DFT results

formula  system  functional  remark  initial-state O 1s core-level binding energy shift relative to the O average in the defect-free film [eV]  O 1s binding energy shift in the initial-state approximation, relative to the same atom without the defect [eV]
amorphous ternary oxide containing indium and gallium in a mole ratio of 1 to 1  O atom (bonded to 2 In and 1 Ga; 3.99 Å from the defect) at an O vacancy (charge +2; the missing O was bonded to 2 In and 2 Ga; nearest metals Ga at 2.0 Å, Ga at 2.1 Å, In at 2.4 Å, In at 2.5 Å and Ga at 3.2 Å)  DFT (r2SCAN)  not checked against measurements; a learned potential made the glass; without the cell's charged background, about 0.2 eV higher per unit of positive charge; with the core hole its sign may differ  -0.05  -0.01
amorphous ternary oxide containing gallium and zinc in a mole ratio of 1 to 2  O atom (bonded to 1 Ga and 2 Zn; 2.82 Å from the defect) at an O vacancy (charge 0; the missing O was bonded to 1 Ga and 2 Zn; nearest metals Zn at 1.6 Å, Zn at 1.6 Å, Ga at 1.6 Å, Zn at 3.3 Å and Zn at 3.4 Å)  DFT (r2SCAN)  not checked against measurements; a learned potential made the glass; with the core hole its sign may differ  -0.11  0.10
amorphous ternary oxide containing indium and gallium in a mole ratio of 3 to 1  O atom (bonded to 3 In and 1 Ga; 3.16 Å from the defect) at interstitial H (charge +1; as a hydroxyl; nearest metals Ga at 2.5 Å, In at 2.5 Å, Ga at 2.7 Å, In at 2.7 Å and Ga at 3.0 Å)  DFT (r2SCAN)  not checked against measurements; a learned potential made the glass; includes a lasting rearrangement of the glass; without the cell's charged background, about 0.2 eV higher per unit of positive charge; with the core hole its sign may differ  -0.04  -0.02
amorphous ternary oxide containing indium and zinc in a mole ratio of 2 to 1  O atom (bonded to 3 In and 1 Zn; 2.69 Å from the defect) at interstitial H (charge +1; as a hydroxyl; nearest metals In at 2.6 Å, In at 2.6 Å, In at 2.7 Å, Zn at 2.8 Å and Zn at 2.9 Å)  DFT (r2SCAN)  not checked against measurements; a learned potential made the glass; without the cell's charged background, about 0.2 eV higher per unit of positive charge; with the core hole its sign may differ  0.18  -0.01
amorphous In-Ga-Zn oxide (In:Ga:Zn = 3:1:1)  O atom (bonded to 3 In; 3.61 Å from the defect) at an O vacancy holding two H (charge +2; as one H on metal and a hydroxyl; the missing O was bonded to 3 In and 1 Zn; nearest metals In at 2.1 Å, In at 2.2 Å, Zn at 2.7 Å, In at 2.7 Å and Zn at 2.9 Å)  DFT (r2SCAN)  not checked against measurements; a learned potential made the glass; without the cell's charged background, about 0.2 eV higher per unit of positive charge; with the core hole its sign may differ  0.06  0.39
amorphous ternary oxide containing indium and zinc in a mole ratio of 5 to 1  O atom (bonded to 4 In; 1.80 Å from the defect) at an O vacancy holding one H (charge -1; as H on metal; the missing O was bonded to 3 In; nearest metals In at 1.8 Å, In at 2.1 Å, In at 2.4 Å, In at 3.4 Å and In at 3.6 Å)  DFT (r2SCAN)  not checked against measurements; a learned potential made the glass; it may ionize in a larger cell; metals trap two of the electrons, and in HSE06 such forms are almost never as stable as charge +1; without the cell's charged background, about 0.2 eV higher per unit of positive charge; with the core hole its sign may differ  0.02  -0.11
amorphous InGaZnO4 cooled from the melt at 3 K/ps  O atom (bonded to 1 In, 1 Ga and 1 Zn; 2.44 Å from the defect) at an O vacancy holding one H (charge -1; as H on metal; the missing O was bonded to 1 In, 1 Ga and 2 Zn; nearest metals Zn at 1.3 Å, Ga at 1.9 Å, Zn at 1.9 Å, In at 2.6 Å and Ga at 3.2 Å)  DFT (r2SCAN)  not checked against measurements; a learned potential made the glass; it may ionize in a larger cell; metals trap two of the electrons, and in HSE06 such forms are almost never as stable as charge +1; without the cell's charged background, about 0.2 eV higher per unit of positive charge; with the core hole its sign may differ  -0.61  -0.35
amorphous ternary oxide containing gallium and zinc in a mole ratio of 2 to 1  O atom (bonded to 2 Ga and 1 Zn; 3.19 Å from the defect) at interstitial H (charge -1; as H on metal; nearest metals Zn at 1.7 Å, Ga at 1.7 Å, Ga at 3.2 Å, Ga at 3.3 Å and Ga at 3.4 Å)  DFT (r2SCAN)  not checked against measurements; a learned potential made the glass; usually not the lowest form at this charge; includes a lasting rearrangement of the glass; without the cell's charged background, about 0.2 eV higher per unit of positive charge; with the core hole its sign may differ  0.26  0.14
amorphous ternary oxide containing gallium and zinc in a mole ratio of 1 to 5  O atom (bonded to 1 Ga and 3 Zn; 2.99 Å from the defect) at an O vacancy (charge +2; the missing O was bonded to 1 Ga and 2 Zn; nearest metals Zn at 2.2 Å, Zn at 2.3 Å, Ga at 2.7 Å, Ga at 3.1 Å and Zn at 3.3 Å)  DFT (r2SCAN)  not checked against measurements; a learned potential made the glass; includes a lasting rearrangement of the glass; without the cell's charged background, about 0.2 eV higher per unit of positive charge; with the core hole its sign may differ  0.76  0.44
amorphous In-Ga-Zn-O (In:Ga:Zn = 2:1:2)  O atom (bonded to 2 In and 1 Zn; 2.03 Å from the defect) at interstitial H (charge -1; as a hydroxyl; nearest metals Zn at 2.4 Å, In at 2.5 Å, Zn at 2.7 Å, In at 2.9 Å and In at 3.0 Å)  DFT (r2SCAN)  not checked against measurements; a learned potential made the glass; it may ionize in a larger cell; metals trap two of the electrons, and in HSE06 such forms are almost never as stable as charge +1; without the cell's charged background, about 0.2 eV higher per unit of positive charge; with the core hole its sign may differ  -0.31  -0.02
amorphous In-Zn oxide (In:Zn = 1:5)  O atom (bonded to 4 Zn; 3.58 Å from the defect) at an O vacancy holding one H (charge -1; as H on metal; the missing O was bonded to 4 Zn; nearest metals Zn at 1.7 Å, Zn at 1.8 Å, Zn at 1.9 Å, Zn at 2.1 Å and Zn at 3.2 Å)  DFT (r2SCAN)  not checked against measurements; a learned potential made the glass; it may ionize in a larger cell; metals trap two of the electrons, and in HSE06 such forms are almost never as stable as charge +1; without the cell's charged background, about 0.2 eV higher per unit of positive charge; with the core hole its sign may differ  -0.15  -0.15
amorphous ternary oxide containing indium and gallium in a mole ratio of 1 to 5  O atom (bonded to 1 In and 2 Ga; to 2 Ga without the defect; 3.09 Å from the defect) at interstitial H (charge -1; as a hydroxyl; nearest metals Ga at 2.4 Å, In at 2.6 Å, Ga at 2.6 Å, Ga at 2.9 Å and In at 3.2 Å)  DFT (r2SCAN)  not checked against measurements; a learned potential made the glass; metals trap two of the electrons, and in HSE06 such forms are almost never as stable as charge +1; includes a lasting rearrangement of the glass; without the cell's charged background, about 0.2 eV higher per unit of positive charge; with the core hole its sign may differ  -0.22  1.07
amorphous In-Zn oxide (In:Zn = 1:3)  O atom (bonded to 4 Zn; 2.77 Å from the defect) at an O vacancy holding one H (charge -1; as H on metal; the missing O was bonded to 1 In and 3 Zn; nearest metals Zn at 1.3 Å, In at 2.0 Å, Zn at 2.1 Å, Zn at 2.3 Å and Zn at 3.1 Å)  DFT (r2SCAN)  not checked against measurements; a learned potential made the glass; it may ionize in a larger cell; metals trap two of the electrons, and in HSE06 such forms are almost never as stable as charge +1; without the cell's charged background, about 0.2 eV higher per unit of positive charge; with the core hole its sign may differ  0.04  0.28
amorphous In-Ga-Zn-O (In:Ga:Zn = 2:1:3)  O atom (bonded to 4 In; 4.00 Å from the defect) at an O vacancy (charge 0; the missing O was bonded to 3 In and 1 Zn; nearest metals In at 1.9 Å, Zn at 2.3 Å, In at 2.4 Å, In at 2.5 Å and Zn at 2.8 Å)  DFT (r2SCAN)  not checked against measurements; a learned potential made the glass; it may ionize in a larger cell; with the core hole its sign may differ  -0.11  -0.17
amorphous In-Ga-Zn-O (In:Ga:Zn = 10:1:1)  O atom (bonded to 3 In and 1 Zn; 3.31 Å from the defect) at an O vacancy (charge 0; the missing O was bonded to 4 In; nearest metals In at 1.7 Å, In at 2.0 Å, In at 2.5 Å, In at 2.9 Å and Zn at 3.7 Å)  DFT (r2SCAN)  not checked against measurements; a learned potential made the glass; with the core hole its sign may differ  0.28  -0.01
amorphous In-Ga-Zn-O (In:Ga:Zn = 1:3:6)  O atom (bonded to 4 Zn; 3.88 Å from the defect) at an O vacancy (charge +2; the missing O was bonded to 1 In, 1 Ga and 2 Zn; nearest metals Ga at 2.2 Å, Zn at 2.2 Å, Zn at 2.3 Å, In at 2.5 Å and Zn at 2.9 Å)  DFT (r2SCAN)  not checked against measurements; a learned potential made the glass; without the cell's charged background, about 0.2 eV higher per unit of positive charge; with the core hole its sign may differ  0.21  -0.32